Relaxed structures from a DFT study of the step RuCp2 → C10H9Ru* + H* (RuCp2 dissociates at a C-H bond of a ring) on Ir(111), with a quarter layer of O in fcc hollows (2×2)

They can include metastable forms, forms that only their symmetry keeps from distorting, and reference structures, such as a clean host or a free molecule. Many lattices were held, and may come from another functional. Learned potentials proposed many of the starting structures, and made any amorphous part.

A slab (10 C, 10 H, 64 Ir, 4 O and 1 Ru atoms), relaxed in r2SCAN+rVV10 with the first 32 atoms held:
89
Lattice="10.8437 0 0 -5.4218 9.3909 0 0 0 23" pbc="T T F"
Ir 0 1.565 4.75
Ir 2.711 1.565 4.75
Ir 5.422 1.565 4.75
Ir 8.133 1.565 4.75
Ir -1.356 3.913 4.75
Ir 1.356 3.913 4.75
Ir 4.066 3.913 4.75
Ir 6.777 3.913 4.75
Ir -2.711 6.261 4.75
Ir 0 6.261 4.75
Ir 2.711 6.261 4.75
Ir 5.422 6.261 4.75
Ir -4.066 8.608 4.75
Ir -1.356 8.608 4.75
Ir 1.356 8.608 4.75
Ir 4.066 8.608 4.75
Ir 1.356 0.783 6.964
Ir 4.066 0.783 6.964
Ir 6.777 0.783 6.964
Ir 9.488 0.783 6.964
Ir 0 3.13 6.964
Ir 2.711 3.13 6.964
Ir 5.422 3.13 6.964
Ir 8.133 3.13 6.964
Ir -1.356 5.478 6.964
Ir 1.356 5.478 6.964
Ir 4.066 5.478 6.964
Ir 6.777 5.478 6.964
Ir -2.711 7.826 6.964
Ir 0 7.826 6.964
Ir 2.711 7.826 6.964
Ir 5.422 7.826 6.964
Ir 0.009 0.001 9.138
Ir -1.352 2.341 9.143
Ir -2.708 4.691 9.138
Ir -0.001 4.69 9.137
Ir 5.424 4.691 9.145
Ir -4.056 7.046 9.139
Ir 4.077 2.344 9.153
Ir 6.78 2.339 9.171
Ir 1.365 2.354 9.191
Ir 2.711 4.698 9.166
Ir -1.34 7.039 9.199
Ir 1.354 7.058 9.184
Ir 4.076 7.051 9.17
Ir -2.697 9.389 9.154
Ir 0.016 9.382 9.171
Ir 2.706 9.382 9.165
Ir -1.374 3.897 11.303
Ir 4.046 3.932 11.334
Ir 2.771 6.296 11.333
Ir -4.061 8.609 11.336
Ir 0.055 1.579 11.396
Ir 2.665 1.606 11.42
Ir 5.466 1.599 11.416
Ir 8.081 1.588 11.394
Ir 1.333 3.906 11.388
Ir 6.764 3.866 11.407
Ir -0.025 6.216 11.353
Ir -2.69 6.282 11.402
Ir 5.407 6.287 11.39
Ir -1.37 8.559 11.398
Ir 4.09 8.58 11.397
Ir 1.346 8.575 11.509
O 4.063 0.792 12.657
O 9.516 0.812 12.651
O 6.777 5.467 12.677
O 0.608 5.026 13.046
H 1.297 5.536 13.538
C 1.232 8.525 13.532
H 3.621 4.756 13.73
H -0.44 7.07 13.967
H 8.229 0.586 14.212
H 5.212 6.856 14.309
C 0.311 7.751 14.34
C 2.008 9.299 14.465
C 3.576 5.357 14.632
C 4.435 6.457 14.947
Ru 2.344 7.197 15.005
C 2.694 5.14 15.731
C 0.488 8.086 15.71
H 1.933 4.375 15.792
C 1.541 9.046 15.787
C 4.102 6.902 16.256
H -0.074 7.678 16.539
H 7.351 0.106 16.69
C 3.021 6.096 16.74
H 4.572 7.72 16.784
H 2.536 6.196 17.701

A slab (10 C, 10 H, 64 Ir, 4 O and 1 Ru atoms), relaxed in rev-vdW-DF2 with the first 32 atoms held:
89
Lattice="10.8437 0 0 -5.4218 9.3909 0 0 0 23" pbc="T T F"
Ir 0 1.565 4.75
Ir 2.711 1.565 4.75
Ir 5.422 1.565 4.75
Ir 8.133 1.565 4.75
Ir -1.356 3.913 4.75
Ir 1.356 3.913 4.75
Ir 4.066 3.913 4.75
Ir 6.777 3.913 4.75
Ir -2.711 6.261 4.75
Ir 0 6.261 4.75
Ir 2.711 6.261 4.75
Ir 5.422 6.261 4.75
Ir -4.066 8.608 4.75
Ir -1.356 8.608 4.75
Ir 1.356 8.608 4.75
Ir 4.066 8.608 4.75
Ir 1.356 0.783 6.964
Ir 4.066 0.783 6.964
Ir 6.777 0.783 6.964
Ir 9.488 0.783 6.964
Ir 0 3.13 6.964
Ir 2.711 3.13 6.964
Ir 5.422 3.13 6.964
Ir 8.133 3.13 6.964
Ir -1.356 5.478 6.964
Ir 1.356 5.478 6.964
Ir 4.066 5.478 6.964
Ir 6.777 5.478 6.964
Ir -2.711 7.826 6.964
Ir 0 7.826 6.964
Ir 2.711 7.826 6.964
Ir 5.422 7.826 6.964
Ir 0.007 0.002 9.154
Ir 2.722 -0.001 9.17
Ir -1.352 2.341 9.158
Ir 4.075 2.344 9.168
Ir 6.779 2.34 9.196
Ir 1.365 2.353 9.214
Ir 0 4.691 9.153
Ir 2.709 4.699 9.181
Ir 5.423 4.692 9.16
Ir 8.133 4.693 9.153
Ir -4.058 7.046 9.156
Ir -1.342 7.04 9.221
Ir 1.354 7.057 9.2
Ir 4.076 7.051 9.189
Ir 0.014 9.383 9.187
Ir 2.705 9.381 9.181
Ir -1.375 3.898 11.331
Ir 0.045 1.577 11.417
Ir 2.676 1.596 11.443
Ir 5.456 1.593 11.438
Ir 8.092 1.582 11.414
Ir 1.336 3.907 11.414
Ir 4.046 3.931 11.361
Ir 6.763 3.873 11.427
Ir -0.024 6.218 11.379
Ir -2.695 6.277 11.425
Ir 2.765 6.293 11.366
Ir 5.41 6.281 11.414
Ir -4.065 8.609 11.364
Ir -1.372 8.572 11.419
Ir 4.085 8.586 11.42
Ir 1.345 8.577 11.535
O 4.063 0.793 12.723
O 9.52 0.811 12.709
O 6.777 5.467 12.732
O 0.602 5.019 13.087
H 1.302 5.543 13.579
C 1.228 8.519 13.568
H 3.634 4.73 13.774
H -0.465 7.067 13.993
H 8.237 0.581 14.26
H 5.219 6.851 14.352
C 0.297 7.744 14.373
C 2.007 9.29 14.509
C 3.581 5.339 14.681
C 4.436 6.449 14.993
Ru 2.336 7.18 15.042
C 0.473 8.073 15.75
H 1.934 4.343 15.846
C 2.694 5.121 15.782
C 1.533 9.033 15.834
C 4.095 6.902 16.304
H -0.102 7.665 16.581
H 7.344 0.095 16.746
C 3.013 6.088 16.791
H 4.564 7.729 16.835
H 2.523 6.187 17.759

A slab (10 C, 10 H, 64 Ir, 4 O and 1 Ru atoms), relaxed in PBEsol with the first 32 atoms held:
89
Lattice="10.8437 0 0 -5.4218 9.3909 0 0 0 23" pbc="T T F"
Ir 0 1.565 4.75
Ir 2.711 1.565 4.75
Ir 5.422 1.565 4.75
Ir 8.133 1.565 4.75
Ir -1.356 3.913 4.75
Ir 1.356 3.913 4.75
Ir 4.066 3.913 4.75
Ir 6.777 3.913 4.75
Ir -2.711 6.261 4.75
Ir 0 6.261 4.75
Ir 2.711 6.261 4.75
Ir 5.422 6.261 4.75
Ir -4.066 8.608 4.75
Ir -1.356 8.608 4.75
Ir 1.356 8.608 4.75
Ir 4.066 8.608 4.75
Ir 1.356 0.783 6.964
Ir 4.066 0.783 6.964
Ir 6.777 0.783 6.964
Ir 9.488 0.783 6.964
Ir 0 3.13 6.964
Ir 2.711 3.13 6.964
Ir 5.422 3.13 6.964
Ir 8.133 3.13 6.964
Ir -1.356 5.478 6.964
Ir 1.356 5.478 6.964
Ir 4.066 5.478 6.964
Ir 6.777 5.478 6.964
Ir -2.711 7.826 6.964
Ir 0 7.826 6.964
Ir 2.711 7.826 6.964
Ir 5.422 7.826 6.964
Ir 0.007 0.001 9.126
Ir 4.076 2.346 9.141
Ir 9.491 2.34 9.13
Ir -0.001 4.691 9.125
Ir 5.422 4.692 9.133
Ir 8.133 4.692 9.126
Ir -4.058 7.046 9.128
Ir -2.699 9.39 9.141
Ir 6.779 2.339 9.161
Ir 1.364 2.354 9.177
Ir 2.708 4.699 9.156
Ir -1.342 7.04 9.184
Ir 1.352 7.057 9.175
Ir 4.076 7.05 9.159
Ir 0.015 9.382 9.159
Ir 2.704 9.38 9.153
Ir -1.375 3.896 11.277
Ir 4.047 3.93 11.312
Ir -0.028 6.215 11.328
Ir 2.771 6.292 11.317
Ir -4.063 8.61 11.31
Ir 0.048 1.575 11.36
Ir 2.676 1.596 11.382
Ir 5.46 1.593 11.383
Ir 8.089 1.584 11.364
Ir 1.332 3.908 11.358
Ir 6.764 3.871 11.371
Ir -2.697 6.279 11.365
Ir 5.412 6.281 11.362
Ir -1.371 8.57 11.364
Ir 4.09 8.587 11.362
Ir 1.35 8.571 11.47
O 4.065 0.793 12.636
O 9.517 0.813 12.629
O 6.781 5.465 12.651
O 0.59 5.024 12.994
H 1.285 5.556 13.503
C 1.271 8.464 13.494
H 3.428 4.585 13.693
H -0.485 7.095 13.908
H 8.364 0.426 14.177
H 5.136 6.595 14.288
C 0.309 7.734 14.298
C 2.097 9.18 14.435
C 3.409 5.189 14.611
C 4.328 6.24 14.931
Ru 2.291 7.077 14.979
C 2.507 5.02 15.707
C 0.496 8.056 15.674
H 1.698 4.291 15.765
C 1.605 8.956 15.758
C 4.011 6.708 16.241
H -0.104 7.682 16.506
H 7.436 0.001 16.671
C 2.881 5.961 16.719
H 4.527 7.504 16.778
H 2.392 6.087 17.687
